{"compound": "IrTlIO6", "space_group": "P312, #149", "method": "DFT (r2SCAN)", "magnetization M [μB per atom]": 0.00}
{"compound": "VAgP2O7", "space_group": "P21/c, #14", "method": "r2SCAN+U", "magnetization M [μB per atom]": 0.18}
{"compound": "CoMo3Zr2", "space_group": "P63/mmc, #194", "method": "DFT (r2SCAN)", "magnetization M [μB per atom]": 0.00}
{"compound": "AlCuNiZr", "space_group": "P63mc, #186", "method": "DFT (r2SCAN)", "magnetization M [μB per atom]": 0.04}
{"compound": "Fe2YGe2", "space_group": "I4/mmm, #139", "method": "DFT (r2SCAN)", "magnetization M [μB per atom]": 1.06}
{"compound": "NiFe3B2", "space_group": "Fmm2, #42", "method": "DFT (r2SCAN)", "magnetization M [μB per atom]": 1.23}
{"compound": "Ga2FeTi6", "space_group": "P-62m, #189", "method": "DFT (r2SCAN)", "magnetization M [μB per atom]": 0.14}
{"compound": "AgPd9Cr2", "space_group": "P4/mmm, #123", "method": "DFT (r2SCAN)", "magnetization M [μB per atom]": 0.00}